First-principles data

When the junction between LaxBi1−xAlO3 (x = 0.5) and LaAlxLu1−xO3 (x = 0.75) (substrate: LaAl0.75Lu0.25O3(001)) is calculated with a dielectric-dependent hybrid + SOC, the theoretical band gap Eg of La0.5Bi0.5AlO3 is 4.585 eV and the theoretical band gap Eg of LaAl0.75Lu0.25O3 is 5.942 eV.